Calculated properties

Y4PtCu3 [Pmm2] was studied in vdW-DF2, where its volume equals 23 Å³ per atom.
Pd2AsTe [P21/c] was studied in HSE12s, where its density of states within about 0.4 eV of the Fermi level equals 0.380 states/eV per atom.
PbCd3Se4 [Cm] was studied in DFT-PBEsol, where its formation energy equals -0.5 eV per atom.
A nanosheet of FeWO4Cl [P4/nmm] (1 layer) was studied in r2SCAN+rVV10+SOC (remark: not the ground state), where its ionization potential equals 8.4 eV.